First-principles data

PET-OMat-S (machine-learned potential) gives BeAg2SnS4 (#82) an elastic stiffness constant C44 of 25.02 GPa, a ν_VRH of 0.344, a longitudinal sound velocity v_l (polycrystalline) of 4.404 km/s, a transverse elastic wave velocity in the polycrystal of 2.149 km/s and a Debye characteristic temperature from elastic data of 258.0 K.
HSE predicts that TiHg (#51) has a density of states N(E) averaged over approximately E_F ± 0.2 eV of 0.374 states/eV per atom, a DOS spin polarization near E_F of 25.44 % and a maximum local spin moment of 1.301 Bohr magnetons.
r²SCAN gives VW4 (#166) a room-temperature resistivity of 4 uOhm cm.
PET-OMat-S (machine-learned potential) gives NbFeIr6 (P-6m2) (remark: not the ground state) a bulk modulus B_0 of 280 GPa.
r²SCAN gives Ag2Au2SnPbO4 (#5) (-0.5% biaxial strain parallel to (001)) (remark: doubtful) an ε(0) of 15.
HSE06+D3 gives TiF2 (#160) a softest optical mode frequency at q = 0 (negative if unstable) of 316.8 cm-1.
WC predicts that K2AuAs (#63) (remark: doubtful: it includes the strain energy of another functional's geometry) has a formation enthalpy of -0.5 eV/atom.
GGA-PBEsol gives BaMg2Ge2 (#139) a room-temperature resistivity of 56 uOhm cm.